According to DFT (r2SCAN), RhMgSb in Pnma has a calculated band gap of 0.00 eV.
According to hybrid DFT (HSE06), Be7Te5Se2 in P21 has a calculated lowest direct bandgap of 3.29 eV, a mass density of 4.92 g cm⁻³ and an energy relative to the most stable decomposition products of 25 meV/atom.
According to DFT (PBE), Re4ZrCe in P63mc has a ΔEf of -0.14 eV per atom.
At the the free ion's multiplets level, GdHSe in P-6m2 shows an effective magnetic moment of the free f ion at 300 K of 7.9 μB.
At the VASP (RPBE) level, the (111) surface of rhodium strained by +2% and held at 135 °C under a pressure of 100 Pa shows a lowest exchange energy Eex with the second layer of 0.00 eV, an O + H reaction barrier of 1.27 eV, an E_act for OH + H of 0.96 eV and a log10 of the time to clean the surface in seconds of 2.06.
At the DFT code (PBEsol) level, Si: the Si(001) surface with 1 Hf, 1 N and 1 H added, and 1 Si removed, structure 02df02 shows an E − E_start of -0.43 eV.
At the r2SCAN+rVV10 level, Cd3MgCl8 in P-3m1 shows a magnetization M of 0.00 μB/atom.
According to DFT (r2SCAN), PdDySi in Pnma has a ΔEf of -1.04 eV per atom.
At the DFT (r2SCAN) level, the (10-12) BiAgBa surface in P63/mmc shows a γ_surf of 0.56 J/m².
According to DFT (r2SCAN), ThP in Fm-3m has a mass density of 8.64 g cm⁻³, a crystal binding energy relative to isolated atoms of 6.40 eV per atom and a D(EF) of 0.603 per eV per atom. Measurements on it find a density of 8.81 g/cm³ (NaCl type, 298 K, P-deficient) and a cohesive energy of 1270 kJ/mol (heats of formation).
At the DFT (r2SCAN) level, NiPrGe3 in I4mm (remark: 4f moments left out) shows a magnetization M of 0.00 μB/atom.
According to HSE (33% exact exchange) defect energies in mass action, GaAs with Zn impurities at 10^18.2 cm⁻³, grown at 400 °C under conditions corresponding to 0.6 on a scale from anion-poor (0) to anion-rich (1) has a log₁₀(p/cm⁻³) of 18.14 and a supersaturation Δμ of -0.207 eV.